We ran PBE on TaPb2FeO6 [Fm-3m] (remark: doubtful: it includes the strain energy of another functional's geometry) and found that its E_form is -1.76 eV atom⁻¹.
We ran mBJ on Ti3SrBa2O9 [Amm2] (under biaxial strain of -1.5% in the (001) plane) (remark: doubtful) and found that its hole effective mass (harmonic mean over directions) is 1.481 m_0.
When K4SnP2 [R-3m] is calculated with revTPSS, the E_form is -0.18 eV atom⁻¹.
We ran PBE+D3(BJ) on AuAgBr2 [P3m1] (at 1.5 GPa) and found that its volume per atom is 24.9 Å^3/atom.